Simulation summary

Q: What does transition-state theory on optB88-vdW//r2SCAN+rVV10 give for tricarbonyl(trimethylenemethane)ruthenium adsorbed on a full inhibitor layer of 1,2,4-triazole (bound by triazole + OH* → C2H2N3* + H2O; 3.4 per nm²), less one molecule per cell, on amorphous SiO2 with 4.1 OH per nm² (1.45 nm² cell) (remark: not checked against measurements; one patch of a glass that a learned potential made; the slab has a lower form; with estimated vibrations)?
A: The Arrhenius activation energy of molecular desorption (250 °C) is 0.74 eV, the log10 of the rate constant of molecular desorption in s⁻¹ (150 °C) is 8.8, the log10 of the rate constant of molecular desorption in s⁻¹ (250 °C) is 10.5 and the log10 of the rate constant of molecular desorption in s⁻¹ (350 °C) is 11.6.

Q: What does transition-state theory on ωB97M-V//r2SCAN+rVV10 give for (cyclopentadienyl)tris(dimethylamido)hafnium adsorbed on a full inhibitor layer of butylamine (bound by BuNH2 → C4H11N*; 1.7 per nm²) on amorphous Si3N4 film surface with NH2 and NH site densities of 4.3 and 4.3 nm⁻², respectively (in-plane cell area 1.16 nm²) (remark: not checked against measurements; one patch of a glass that a learned potential made; the slab has a lower form; with estimated vibrations)?
A: The Arrhenius activation energy of molecular desorption (250 °C) is 1.14 eV, the log10 of the rate constant of molecular desorption in s⁻¹ (150 °C) is 5.5, the log10 of the rate constant of molecular desorption in s⁻¹ (250 °C) is 8.2 and the log10 of the rate constant of molecular desorption in s⁻¹ (350 °C) is 9.9.

Task: estimate the transition-state theory on optB88-vdW//r2SCAN+rVV10 result for (cyclopentadienyl)tris(dimethylamido)hafnium adsorbed on a full inhibitor layer of aniline (bound by aniline → C6H6N* + ½ H2; 1.9 per nm²) on clean Ru(0001) (in-plane cell area 1.57 nm²) (remark: not checked against measurements; with estimated vibrations).
Answer: Arrhenius activation energy of molecular desorption (250 °C) 1.12 eV, log10 of the rate constant of molecular desorption in s⁻¹ (150 °C) 5.7, log10 of the rate constant of molecular desorption in s⁻¹ (250 °C) 8.3 and log10 of the rate constant of molecular desorption in s⁻¹ (350 °C) 10.0

Q: What does transition-state theory on optB88-vdW//r2SCAN+rVV10 give for bis(cyclopentadienyl)dihydridomolybdenum adsorbed on a full inhibitor layer of acetylacetone (enol) (bound by Hacac → C5H7O2* + ½ H2; 3.3 per nm²) on bare Mo(110) (1.54 nm² cell) (remark: not checked against measurements; with estimated vibrations)?
A: The Arrhenius activation energy of molecular desorption (250 °C) is 0.62 eV, the log10 of the rate constant of molecular desorption in s⁻¹ (150 °C) is 9.6, the log10 of the rate constant of molecular desorption in s⁻¹ (250 °C) is 11.1 and the log10 of the rate constant of molecular desorption in s⁻¹ (350 °C) is 12.0.

Task: estimate the transition-state theory on r2SCAN+rVV10 result for dicarbonyl(methylcyclopentadienyl)(nitrosyl)molybdenum adsorbed on amorphous Al2O3 surface with an OH density of 7.2 nm⁻² (in-plane cell area 1.11 nm²) (remark: not checked against measurements; one patch of a glass that a learned potential made; the slab has a lower form).
Answer: Arrhenius activation energy of molecular desorption (250 °C) 0.99 eV, log10 of the prefactor of molecular desorption in s⁻¹ (250 °C) 18.5, log10 of the rate constant of molecular desorption in s⁻¹ (150 °C) 6.7, log10 of the rate constant of molecular desorption in s⁻¹ (250 °C) 8.9, log10 of the rate constant of molecular desorption in s⁻¹ (350 °C) 10.4 and log10 of the rate constant of molecular desorption in s⁻¹ (450 °C) 11.5

Q: What does transition-state theory on r2SCAN+rVV10 give for Si2Cl6 adsorbed on a full inhibitor layer of aniline (bound by aniline → C6H6N* + ½ H2; 2.0 per nm²) on clean W(110) (in-plane cell area 1.48 nm²) (remark: not checked against measurements; with estimated vibrations)?
A: The Arrhenius activation energy of molecular desorption (400 °C) is 2.35 eV, the log10 of the prefactor of molecular desorption in s⁻¹ (400 °C) is 17.6, the log10 of the rate constant of molecular desorption in s⁻¹ (250 °C) is -5.0, the log10 of the rate constant of molecular desorption in s⁻¹ (400 °C) is 0.1 and the log10 of the rate constant of molecular desorption in s⁻¹ (550 °C) is 3.3.

Task: estimate the transition-state theory on r2SCAN+rVV10 result for methoxo(methyl)bis(methylcyclopentadienyl)hafnium adsorbed on a full inhibitor layer of acetic acid (bound by AcOH + OH* → C2H3O2* + H2O; 6.7 per nm²), less one molecule per cell, on amorphous HfO2 surface with an OH density of 6.7 nm⁻² (in-plane cell area 1.19 nm²) (remark: not checked against measurements; one patch of a glass that a learned potential made; with estimated vibrations).
Answer: Arrhenius activation energy of molecular desorption (250 °C) 0.63 eV, log10 of the prefactor of molecular desorption in s⁻¹ (250 °C) 18.8, log10 of the rate constant of molecular desorption in s⁻¹ (150 °C) 11.2 and log10 of the rate constant of molecular desorption in s⁻¹ (250 °C) 12.6

Task: estimate the transition-state theory on optB88-vdW//r2SCAN+rVV10 result for bis(ethylcyclopentadienyl)ruthenium adsorbed on a full inhibitor layer of aniline (bound by aniline + OH* → C6H6N* + H2O; 3.9 per nm²) on amorphous Ta2O5 with 4.7 OH per nm² (1.27 nm² cell) (remark: not checked against measurements; one patch of a glass that a learned potential made; the slab has a lower form; with estimated vibrations).
Answer: Arrhenius activation energy of molecular desorption (250 °C) 0.86 eV, log10 of the rate constant of molecular desorption in s⁻¹ (150 °C) 8.0, log10 of the rate constant of molecular desorption in s⁻¹ (250 °C) 10.0 and log10 of the rate constant of molecular desorption in s⁻¹ (350 °C) 11.3

Task: estimate the transition-state theory on rev-vdW-DF2//r2SCAN+rVV10 result for tetrakis(dimethylamido)zirconium adsorbed on clean Cu(111) (in-plane cell area 0.88 nm²) (remark: this method missed its lab check on desorption; crowded by its periodic images).
Answer: Arrhenius activation energy of molecular desorption (250 °C) 1.36 eV, log10 of the rate constant of molecular desorption in s⁻¹ (150 °C) 6.3, log10 of the rate constant of molecular desorption in s⁻¹ (250 °C) 9.4, log10 of the rate constant of molecular desorption in s⁻¹ (350 °C) 11.5 and log10 of the rate constant of molecular desorption in s⁻¹ (450 °C) 13.0